Calculated properties

a mean-field microkinetic model on r²SCAN+rVV10//rev-vdW-DF2 (worse than guessing on published processes) gives the thermal ALD cycle Ru(Me-amd)2(CO)2 / purge / NH3 / purge for Ru on Ru(10-15) (doses: 10 Pa for 2 s then 100 Pa for 10 s, with 5 s purges, Me-amd: N,N'-dimethylacetamidinate) (remark: this model missed its lab check; every site acts as a step edge in the model; the precursor already loosens a ligand as it lands; the model has no sink for the precursor's carbon, so any that stays limits growth; no growth of Ru, with solid C favoured; that may be false, as this functional puts deposition too far uphill) a net Ru gain per ALD cycle at a substrate temperature of 300 °C of 0.00 atoms/nm² and a net Ru gain per ALD cycle at a substrate temperature of 400 °C of 0.12 atoms/nm².